Formula & Symmetry & Case & Method & Result \\
\hline
FePS3 & - & sheet & PBEsol & lattice constant a 5.696 Å; height between the outermost atoms 2.739 Å \\
Si2CGe & P-4m2 & neutral Ge-on-Si antisite, under -1% of biaxial strain in the (001) plane (on the ordered crystal's own axes), 32-atom cell, from the pure elements & PBE & formation energy 0.56 eV \\